Computed values

rev-vdW-DF2 run on the reaction CCHCHCHCHC* → CCHCHCCHC* + H* on Ru(10-11) (remark: not checked against measurements) finished: ΔrE for separately adsorbed species = -0.48 eV
r2SCAN+rVV10 run on 2×1-reconstructed Si0.5Ge0.5(100) surface, one F per dimer atom, etch step (*Ge)2(*GeF)SiF + F2(g) → (*Ge)2SiF2 + *GeF2 (F2 breaking the Si-Ge dimer bond), initial bond lengths at one Si site: Si–F 1.59 Å, Si–Ge 2.38, 2.39, 2.46 Å, cell area 1.22 nm² (remark: not checked against measurements; one random arrangement of the alloy) finished: ΔE from the separated reactants to the product = -7.71 eV
optB88-vdW//rev-vdW-DF2 run on dissociation of adsorbed SiHF2 into adsorbed SiHF and an adsorbed F atom on Si-terminated MnP-type RhSi(011) (axes b < a < c) (remark: not checked against measurements) finished: ΔrE for separately adsorbed species = -0.20 eV
rev-vdW-DF2 run on reaction Zn(iPr-amd)(C2H5)* → Zn(C2H5)* + iPr-amd* on Co(0001), iPr-amd: N,N'-diisopropylacetamidinate (remark: this method puts whole depositions too far uphill) finished: ΔrE for separately adsorbed species = -0.38 eV
HSE06-D3(BJ)//r2SCAN+rVV10 run on amorphous HfO2 (6.7 OH/nm²) after the reaction Ru(dmbd)(CO)3 → Ru(dmbd)(CO)2* + CO, reaction Ru(dmbd)(CO)2* + H2 → RuH(CO)2(dmbd·H)* (and then RuC8H12O2 leaves to the gas), 1.19 nm² supercell (remark: not checked against measurements; one patch of a glass that a learned potential made; the precursor's own reaction is doubtful) finished: energy change from isolated reactants to adsorbed products, surface annealed = -0.53 eV, reaction energy from the separated reactants to the separated products, with the surface annealed = 0.54 eV, desorption energy of the gaseous by-product = 1.07 eV
r2SCAN+rVV10//rev-vdW-DF2 run on the reaction Ta((CH3)3CN)(N(CH3)2)2* → Ta((CH3)3CN)(N(CH3)2)* + N(CH3)2* on Si-terminated TaSi2(10-12) (remark: this method puts whole depositions too far uphill) finished: ΔrE for separately adsorbed species = -0.71 eV
r2SCAN+rVV10//rev-vdW-DF2 run on the reaction PF* → F* + P* on Mo/N-terminated β-Mo2N(001) (remark: not checked against measurements) finished: ΔrE for separately adsorbed species = -1.37 eV
HSE06-D3(BJ)//r2SCAN+rVV10 run on amorphous SiO2 with 4.1 OH/nm², reaction O-H* + Ru(EtCp)2 → O-Ru(EtCp)* + EtCpH (Ru(EtCp)2 = bis(ethylcyclopentadienyl)ruthenium) at a full inhibitor layer of methanesulfonic acid (bound by MeSO3H + OH* → CH3SO3* + H2O; 3.4 per nm²), 1.45 nm² supercell (remark: not checked against measurements; one patch of a glass that a learned potential made; the slab has a lower form) finished: reaction energy from the separated reactants to the separated products = 1.81 eV
r2SCAN+rVV10//rev-vdW-DF2 run on SiH4(a) → SiH3(a) + H(a) on the Ir(111) surface with a preadsorbed silicon density of 7.8 atoms/nm², surface cell area 1.03 nm² (remark: not checked against measurements) finished: ΔrE for separately adsorbed species = -1.31 eV
HSE06-D3(BJ)//r2SCAN+rVV10 with a ωB97M-V cluster correction run on Si(110), with one F on each top Si atom, etch step (*Si)(*SiF)2SiF + H(g) → (*SiF)2SiHF + *Si• (H• breaking the Si-Si back bond), 1.25 nm² cell (remark: not checked against measurements) finished: reaction energy ΔEr (product relative to isolated reactants) = -0.93 eV
optB88-vdW//r2SCAN+rVV10 run on pristine (100) surface of TiN, reaction [C4H9S]* + Mo(cht)(CO)3 → [C4H9S]Mo(cht)(CO)2* + CO (Mo(cht)(CO)3 = tricarbonyl(cycloheptatriene)molybdenum) at a full inhibitor layer of butanethiol (bound by BuSH → C4H9S* + ½ H2; 5.6 per nm²), less one molecule per cell,, 1.78 nm² supercell (remark: not checked against measurements; a spectator ligand has slipped on or left its metal; the reference layer relaxed to a lower form) finished: reaction energy from the separated reactants to the separated products = 2.17 eV
r2SCAN+rVV10//rev-vdW-DF2 run on HCl(ads) → Cl(ads) + H(ads) on Mo(110) with 5.3 Cl atoms per nm² preadsorbed, surface cell area 1.12 nm² (remark: not checked against measurements; an adsorbed state may be short-lived; the layer rearranges into a higher form than its reference, and a lower one may exist) finished: ΔrE for separately adsorbed species = -2.06 eV
optB88-vdW//rev-vdW-DF2 run on N,N'-dimethylacetamidinate (Me-amd) dissociation Al(Me-amd)Cl2* → AlCl2* + Me-amd* on Al/Ni-terminated NiAl(110), Me-amd: N,N'-dimethylacetamidinate (remark: this method puts whole depositions too far uphill) finished: ΔrE for separately adsorbed species = 0.44 eV
rev-vdW-DF2//r2SCAN+rVV10 run on pristine Cu(111), reaction HfCp(OMe)3 → Hf(OMe)3* + C5H5* (HfCp(OMe)3 = (cyclopentadienyl)trimethoxohafnium), 0.88 nm² supercell (remark: not checked against measurements) finished: ΔE_rxn (separated reactants → adsorbed products) = -1.14 eV
rev-vdW-DF2 run on CH3CH2CH2CH2_ads → CH3CH2CH2CH_ads + H_ads on silicon-terminated NbSi2(10-12) (remark: not checked against measurements) finished: ΔrE for separately adsorbed species = 0.08 eV
r2SCAN+rVV10 run on amorphous Ta2O5 with 4.7 OH per nm², reaction O-H* + Ru(EtCp)2 → O-Ru(EtCp)* + EtCpH (Ru(EtCp)2 = bis(ethylcyclopentadienyl)ruthenium) at a full inhibitor layer of acetic acid (bound by AcOH + OH* → C2H3O2* + H2O; 3.9 per nm²), less one molecule per cell,, 1.27 nm² cell (remark: not checked against measurements; one patch of a glass that a learned potential made; other bonds change too; the slab has a lower form) finished: ΔE_rxn (separated reactants → adsorbed products) = 0.12 eV, reaction energy from the separated reactants to the separated products = 1.39 eV